DFT results

At the optB88-vdW//rev-vdW-DF2 level, the reaction cyclo[CH₂CH₂CH₂CH₂CH₂]* → cyclo[CH₂CH₂CH₂CH₂CH]* + H* on Al-terminated Ni₂Al₃(101̄1) (remark: the same calculation in rev-vdW-DF2 missed its lab check) shows an activation barrier relative to the adsorbed reactant of 1.02 eV and an energy of the activated complex relative to the reactant in the gas phase of 0.52 eV.